Simulation summary

- Cd2Sn2AsBiSb2 in C2: r²SCAN average distance from the Cd site to its 4 nearest neighbors 2.808 angstrom